First-principles data

1. bcc Ta, neutral point defect Va_Ta, calculated in a cell of 32 atoms: PBEsol mean outward displacement of first-shell atoms from the defect site -0.149 angstrom, maximum atomic displacement in the host lattice 0.149 angstrom
2. hexagonal Sc2CO in P-6m2, no. 187, neutral point defect Li_i, calculated in a cell of 32 atoms: PBE density of electronic states g(E) within roughly 0.4 eV on either side of the Fermi level 0.111 states/eV per atom
3. Li2CrF6 in P42/mnm, (100) surface, 4.6 Å film: PBE+U (remark: doubtful: it includes the strain energy of another functional's geometry) γ_surf 0.85 J/m²
4. trigonal Ta4CN in P-3m1, no. 164, point defect Mo_Ta (next to 3 C), 1/16 substitution: PET-OMat-S (machine-learned potential) ΔE_sub 0.73 eV
5. rock-salt HfC in Fm-3m: r2SCAN+SOC ΔE_f -1.14 eV/atom [experiment: formation enthalpy = -219 kJ/mol (NaCl type)]
6. PdTeSe in P3m1, neutral Pd vacancy, 27-atom cell, from the pure elements: PBE defect formation enthalpy ΔH_f 1.32 eV
7. (001)-oriented orthorhombic SrI2 surface in Pnma, no. 62, 17.0 Å thin film: PBE0@PBE calculated direct band gap 4.627 eV
8. MgCdZnTe3 in P3m1, Sb substituting for Te (next to 4 Cd), 1 in 18: PBE (remark: doubtful: the moment doesn't fit the electron count, so bands are partly filled on this k-mesh) total spin magnetic moment of the cell 0.556 μ_B, largest single-site spin moment (m_max) 0.093 μ_B
9. orthorhombic Al2In2PAs2Sb in Cmmm, no. 65: PET-OMat-S (machine-learned potential) cell volume per atom 22.0 Å3/atom
10. strontiofluorite (SrF2): PBEsol directionally averaged hole effective mass (harmonic mean) 2.114 m₀, maximum zone-centre vibrational frequency of the computational cell 350.7 cm⁻¹
11. BaEuTi2O6 in I-42m: PBEsol+U net magnetization 0.70 μB per atom
12. tetragonal La2Sb in I4/mmm, no. 139, point defect As_Sb, 1/10 substitution: MACE-MPA-0 (machine-learned potential) ΔE_sub -0.13 eV